Computed values

Calculations on a gas-phase ligand-exchange intermediate (reactants WBr₅ + AlCl₃, products WBr₄Cl + AlBrCl₂) (doublet, with both the old and the new bonds) with ωB97X-D3(BJ) yield a distance between the W and Br atoms whose bond is broken in the reaction of 2.67 angstrom, a Mayer bond order of the W–Br bond broken in the reaction of 0.55, a distance between the Al and Cl atoms whose bond is broken in the reaction of 2.22 angstrom, a Mayer bond order of the Al–Cl bond broken in the reaction of 0.76, a d(W–Cl) for the bond formed by the reaction of 2.55 angstrom and a Mayer bond order of the W–Cl bond formed in the reaction of 0.51.